Calculated properties

KBiCl4 (P-1)
functional: r²SCAN+rVV10
pressure coefficient of the mean refractive index: 37.90 10⁻³ per GPa
highest photoelastic stress coefficient: 40.4 per TPa
max. AOFM for longitudinal acoustic waves: 78.09 10⁻¹⁵ s³/kg
Brillouin figure (n⁷p²/ρv)_max: 688.9 10⁻⁹ m² s/kg

Ti2Ag5B2 (P-3m1), element: Ag
functional: r²SCAN, harmonic
lowest zone-centre optical mode frequency calculated with r2SCAN (negative if imaginary): 40 cm^-1
r2SCAN maximum zone-center phonon frequency without the nonanalytic correction: 967 cm^-1
lowest cell-doubling phonon frequency (r2SCAN, negative if imaginary): 20 cm^-1
most negative vibrational frequency with the r2SCAN meta-GGA (0 if all frequencies are real): 0 cm^-1
highest phonon frequency calculated with r2SCAN: 967 cm^-1
average phonon frequency (r2SCAN): 268 cm^-1

InAsS (Pnma)
functional: r²SCAN+rVV10
B0: 23 GPa

CaCdSi2As4 (I-4)
functional: r²SCAN+rVV10
calculated band gap: 0.3 eV